Computed values

With MACE-MPA-0+D3(BJ) (machine-learned potential), we obtain for tetragonal CaHfO₂Te in I4mm an E_f of -2.8 eV/atom.